r2SCAN-D4//ωB97X-D3(BJ) gives the gas-phase reaction Ru(dmpd)2 + Si(NH2)4 → Ru(dmpd)(NH2) + Si(NH2)3(CH(C(CH2)(CH3))2) (second reactant: a molecular model of an amino group; surface modeled: silicon nitride; dmpd: 2,4-dimethylpentadienyl) (remark: not checked against measurements) a reaction enthalpy at 298 K of 246.9 kJ/mol. CCSD(T)//ωB97X-D3(BJ) gives the gas-phase proton-transfer reaction SiF(OH)₃ + H₂O → Si(OH)₄ + HF a reaction enthalpy at 298 K of 39.0 kJ/mol. r2SCAN-D4//ωB97X-D3(BJ) predicts that the gas-phase protolysis Rh(Me-amd)(CO)₂ + PH₃ → Rh(PH₂)(CO)₂ + HMe-amd (HMe-amd: N,N'-dimethylacetamidine, Me-amd: N,N'-dimethylacetamidinate) (remark: the same calculation in ωB97M-V missed its lab check on transition metals' reaction enthalpies) has a reaction enthalpy at 298 K of 88.9 kJ/mol. PBE0-D3(BJ)//ωB97X-D3(BJ) predicts that the gas-phase proton-transfer reaction B(CH₃)₃ + CH₃CH₂OH → B(CH₃)₂(OCH₂CH₃) + CH₄ has a reaction enthalpy at 298 K of -137.9 kJ/mol. PW6B95-D3(BJ)//ωB97X-D3(BJ) gives the metathesis reaction WH₂(CH₃)₄ + SiH₄ → WH₃(CH₃)₃ + SiH₃CH₃ in the gas phase (remark: not checked against measurements) a reaction enthalpy at 298 K of -55.1 kJ/mol. rev-vdW-DF2//PBE0-D3(BJ) gives the gas-phase reaction Zn(C2H5)2 → Zn(C2H5) + C2H5 (remark: not checked against measurements) a reaction enthalpy at 298 K of 255.0 kJ/mol. ωB97M-V//ωB97X-D3(BJ) gives the gas-phase proton-transfer reaction SiHCl₃ + PH₃ → PH₂SiCl₃ + H₂ a reaction enthalpy at 298 K of -8.9 kJ/mol, a Gibbs energy of reaction at 100 °C and 1 bar of -0.6 kJ/mol, a Gibbs energy of reaction at 200 °C and 1 bar of 1.2 kJ/mol, a Gibbs energy of reaction at 300 °C and 1 bar of 2.6 kJ/mol and a Gibbs energy of reaction at 400 °C and 1 bar of 3.7 kJ/mol. ωB97M-V//ωB97X-D3(BJ) gives the abstraction YCl₃(g) + SiCl₃(g) → YCl₂(g) + SiCl₄(g) (remark: this method missed its lab check on transition metals' reaction enthalpies) a reaction enthalpy at 298 K of 52.5 kJ/mol, a Gibbs energy of reaction at 100 °C and 1 bar of 59.3 kJ/mol, a Gibbs energy of reaction at 200 °C and 1 bar of 60.6 kJ/mol, a Gibbs energy of reaction at 300 °C and 1 bar of 61.9 kJ/mol and a Gibbs energy of reaction at 400 °C and 1 bar of 63.0 kJ/mol. PBE0-D3(BJ)//ωB97X-D3(BJ) predicts that the metathesis reaction Sc(CH₃)Br₂ + Al(CH₃)₃ → Sc(CH₃)₂Br + Al(CH₃)₂Br in the gas phase (remark: not checked against measurements) has a reaction enthalpy at 298 K of 57.8 kJ/mol. r2SCAN-D4//ωB97X-D3(BJ) gives the metathesis reaction SiHCl₃ + Ga(CH₃)₃ → SiCl₃CH₃ + GaH(CH₃)₂ in the gas phase (remark: not checked against measurements) a reaction enthalpy at 298 K of -31.5 kJ/mol. CCSD(T)//ωB97X-D3(BJ) gives the gas-phase ligand-exchange reaction Sn(CH₃)₄ + SiH₃N(CH₃)₂ → Sn(N(CH₃)₂)(CH₃)₃ + SiH₃CH₃ (remark: not checked against measurements) a reaction enthalpy at 298 K of 27.8 kJ/mol. CCSD(T)//ωB97X-D3(BJ) predicts that the gas-phase insertion reaction of SiHCl with WF₆ giving W(SiHClF)F₅ (remark: the same calculation in ωB97M-V missed its lab check on transition metals' reaction enthalpies) has a reaction enthalpy at 298 K of -164.4 kJ/mol. PW6B95-D3(BJ)//ωB97X-D3(BJ) predicts that the gas-phase insertion RhH(CO)4 + SiF2 → Rh(SiHF2)(CO)4 (remark: the same calculation in ωB97M-V missed its lab check on transition metals' reaction enthalpies) has a reaction enthalpy at 298 K of -182.2 kJ/mol. r2SCAN-D4//ωB97X-D3(BJ) predicts that the bimolecular oxidative-addition reaction between RuH₂(PF₃)₃(g) and NH₃(g) producing RuH₃(NH₂)(PF₃)₃(g) (remark: the same calculation in ωB97M-V missed its lab check on transition metals' reaction enthalpies; a species has a lower, rearranged form; a species is a high-lying triplet, not what would really form) has a reaction enthalpy at 298 K of 235.8 kJ/mol. r2SCAN-D4//ωB97X-D3(BJ) gives Rh(Me-amd)(CO)₂ + O → Rh(CH₃NC(CH₂)NCH₃)(CO)₂ + OH in the gas phase (Me-amd: N,N'-dimethylacetamidinate) (remark: the same calculation in ωB97M-V missed its lab check on transition metals' reaction enthalpies) a reaction enthalpy at 298 K of -57.2 kJ/mol. ωB97M-V//ωB97X-D3(BJ) predicts that the gas-phase ligand exchange Co(CH2CHCH2)(CO)3 + SiH2I2 → CoI(CO)3 + SiH2ICH2CHCH2 (remark: not checked against measurements) has a reaction enthalpy at 298 K of -41.9 kJ/mol, a Gibbs energy of reaction at 100 °C and 1 bar of -62.2 kJ/mol, a Gibbs energy of reaction at 200 °C and 1 bar of -66.7 kJ/mol, a Gibbs energy of reaction at 300 °C and 1 bar of -71.2 kJ/mol and a Gibbs energy of reaction at 400 °C and 1 bar of -75.6 kJ/mol.